| Compound | Space group | System | Functional | Result |
|---|---|---|---|---|
| MoPt2(110) surface | #71 | top layer MoPt2, then MoPt2 | r²SCAN | electron work function 5.24 eV |
| Y2P4O13(100) surface | #20 | top layer a half-occupied layer of O, then 2 O (out of PO2), a half-occupied layer of Y2P2O4, P (out of PO2), a half-occupied layer of O and O | r²SCAN | surface formation energy 0.70 J/m^2 |